Computed values

gas-phase dissociative electron attachment e⁻ + TeH(iPr) → TeH⁻ + iPr by PBE0-D3(BJ)//ωB97X-D3(BJ) (remark: not checked against measurements) → thermodynamic threshold (T = 0 K) 0.01 eV